Calculated properties

gas-phase adduct of ScBr<sub>3</sub> with SiH<sub>3</sub>N(CH<sub>3</sub>)<sub>2</sub> preceding ligand exchange to Sc(N(CH<sub>3</sub>)<sub>2</sub>)Br<sub>2</sub> and SiH<sub>3</sub>Br, calculated as a singlet
functional: PW6B95-D3(BJ)//ωB97X-D3(BJ)
remark: not checked against measurements
enthalpy relative to the separated reactants at 298 K: -152.5 kJ mol⁻¹

lone Mo atom on a substrate-free pristine 1H-WSe<sub>2</sub> single layer
functional: RPBE on r²SCAN+rVV10 geometries
remark: not checked against measurements; assumes that the spin changes freely; a lower state that displaces an atom of the sheet isn't counted
E<sub>b</sub> for penetration through the sheet, from the most stable site: 0.80 eV